Calculated properties

## a-SiO₂ with an OH site density of 4.1 sites/nm², reaction O-H* + HfCp(NMe2)3 → O-Hf(C5H5)(NMe2)2* + HNMe2 (HfCp(NMe2)3 = (cyclopentadienyl)tris(dimethylamido)hafnium) at a full inhibitor layer of 2,2,6,6-tetramethyl-3,5-heptanedione (enol) (bound by Hthd + OH* → C11H19O2* + H2O; 1.4 per nm²), less one molecule per cell,, surface cell area 1.45 nm², p = 10 Pa
transition-state theory on rev-vdW-DF2//r2SCAN+rVV10 results
remark: not checked against measurements; from a constrained structure, not a true saddle; one patch of a glass that a learned potential made; the slab has a lower form; with estimated vibrations
Arrhenius Ea of the reaction from the adsorbed state at 250 °C: 0.14 eV
log10(k/s⁻¹) from the adsorbed state at 250 °C: 8.9
decadic logarithm of the reverse reaction rate constant, k in s⁻¹, at 250 °C: 6.3
log10 of the reactive sticking probability at 250 °C: -2.4